Computed values

- Zn₃CdPb₄As₆Sb₂ (P1), lattice parameters set to Zn₃CdSn₄As₆Sb₂ values: r2SCAN average nearest-neighbor distance 2.523 Å, ⟨d⟩ from the Pb site to its 4 NNs 2.735 Å
- Cu2HgSnSSe3 (Aem2): r2SCAN E_form -0.3 eV/atom
- Cr-Pt compound CrPt₅ (Pm), +2.4% axial strain along [010] at fixed cross-section: PBEsol electronic DOS in a window of about ±0.4 eV centered on the Fermi energy 1.262 states/eV per atom, highest spin moment of any atom 2.574 μ_B, energy difference ΔE with respect to the unstrained lattice 9.544 meV/atom, uniaxial stress (tension positive) 8.254 GPa
- barium strontium oxide (BaSr₂O₃) (C2/c): r2SCAN V/N 19 Å³ per atom
- Ge₂TiSiO₈ (Pmmm): HSE06 calculated band gap 3.0 eV
- C₄H₁₀N₂S₄ (P2₁/c): sX-LDA calculated Eg^dir 1.254 eV
- beta-Al2TiO5 (Cmcm), -1% uniaxial strain along [001]: r2SCAN electron band mass 2.66 m_e
- Mg₂Hg₂S₃Se (R3m): PBEsol E_form -0.7 eV/atom
- C₂₂H₁₅I₂O₆P (P1): r2SCAN+D3(BJ) V/N 12 Å³ per atom
- SrCu₂GeSe₄ (P3₂21), lattice parameters set to SrCu₂GeS₄ values: PBEsol median photon energy hν for optical transitions 4.014 eV
- bismuth thallium fluoride (BiTlF₆) (R3̄): AM05 calculated Eg^dir 2.875 eV
- silicon tetrachloride (SiCl₄) (I4̄3m): r2SCAN+D3(BJ) strong optical absorption onset E_onset at 10 μm⁻¹ 7.007 eV, reflectivity at 589 nm 5.741 %, refractive index n (λ = 589 nm) 1.630, k at 589 nm 0.000, refractive index n (λ = 193 nm) 1.963, k at 193 nm 0.000